DFT results

| compound | space group | system | method | change in volume [%] |
|---|---|---|---|---|
| Ag4AsF | R-3m | pressurized to 5 GPa | GGA-PBEsol | -4.513 |
| ScGaO3 | R3c | pressurized to 7.5 GPa | GGA-PBE | -4.004 |
| KNi2PBr | I4mm | at 2 GPa | GGA-PBE | -4.378 |
| Cd4S3Se | P3m1 | at 4 GPa | GGA-PBE | -6.532 |
| CoSe | P63/mmc | at 1.5 GPa | GGA-PBEsol | -0.922 |
| InSb | P4/mmm | pressurized to 1.5 GPa | GGA-PBEsol | -2.733 |
| MgZn4O5 | I-4m2 | pressurized to 7.5 GPa | r²SCAN | -4.533 |
| LaYAl2O6 | P4/mmm | at 7.5 GPa | GGA-PBE | -3.478 |
| Sc4AlN5 | I4/mmm | at 10 GPa | GGA-PBE | -4.428 |
| HfTiO4 | I-4m2 | pressurized to 3 GPa | GGA-PBEsol | -1.546 |
| Sn3Si3P8 | P-6 | pressurized to 1.5 GPa | GGA-PBEsol | -2.606 |
| LaRh3 | R-3m | pressurized to 12 GPa | GGA-PBEsol | -6.009 |